DFT results

r2SCAN gives Pb7Ge4Si (P3m1) (remark: without LO-TO splitting) a highest phonon wavenumber at q = 0 (without LO–TO splitting) of 306 cm⁻¹.
PBEsol predicts that Cu2PSe4 (I-42m) has an electron-phonon resistivity at 300 K of 106.9 μΩ cm.